Y3GeTe2 (Immm) by r2SCAN+rVV10 => single-crystal elastic constant C11 121 GPa, single-crystal elastic constant C12 18.7 GPa, single-crystal elastic constant C13 58.2 GPa, single-crystal elastic constant C22 175 GPa, single-crystal elastic constant C23 23.2 GPa, single-crystal elastic constant C33 111 GPa